formula; case; theory; remark; result
reaction RhCl3* + H* → RhCl2* + HCl* on Si-terminated MnP-type RhSi(011) (axes b < a < c) precovered with 15.2 H per nm²; periodic surface cell of 1.58 square nanometres; RPBE//rev-vdW-DF2; "an adsorbed state may be short-lived; the barrier may be too low, as DFT didn't follow the whole path; a lower path may have been missed"; activation barrier from the separately adsorbed reactants 1.15 eV
initial complex formed between Al(CH3)2Cl and CH3SH in the gas phase before protolytic cleavage to Al(CH3S)(CH3)2 and HCl; singlet state; PW6B95-D3(BJ)//ωB97X-D3(BJ); not checked against measurements; enthalpy at 298 K relative to the separated reactants -70.2 kJ/mol
Ga_As near the interface of Al2O3-capped, cation-terminated In0.5Ga0.5As(001); interface 1 (Al2O3 on the upper cation-terminated (001) face of In0.5Ga0.5As), 8.0 Å into In0.5Ga0.5As, bonded to 2 Ga + 2 In; r²SCAN; "one site in one model; one charge is only metastable; the same calculation in HSE06 missed its lab check"; "transition level above valence band of In0.5Ga0.5As (+1/0) -0.22 eV; transition level above valence band of In0.5Ga0.5As (0/-1) 0.22 eV; transition level above valence band of In0.5Ga0.5As (-1/-2) 0.59 eV"
gas-phase dissociation In(SiMe3)Cl2 → InCl2 + SiMe3; -; CCSD(T)//ωB97X-D3(BJ); not checked against measurements; bond dissociation energy at 0 K 2.87 eV